Calculated properties

| Formula | Theory | Remark | Δ_rE for separately adsorbed species [eV] |
|---|---|---|---|
| CCHCHCHCO* → CHCHCHC* + CO* on Pt(111) | rev-vdW-DF2 | not checked against measurements | -0.48 |
| H* + MoO2Br2* → HBr* + MoO2Br* on Si-terminated Mo5Si3(110) | RPBE//rev-vdW-DF2 | this method puts whole depositions too far uphill | 0.98 |